1. substitutional Th at the Σ9 (221)[11̄0] symmetric tilt grain boundary of fcc Ir, boundary decorated with one Th atom per 0.45 nm², elongated along its normal at 0 K with the cross-section held fixed, bicrystal cell of 76 sites, smallest width 5.4 Å, interboundary distance 13 Å: DFT (PBEsol) (remark: not checked against measurements) last normal stress before it first gives way 18.6 GPa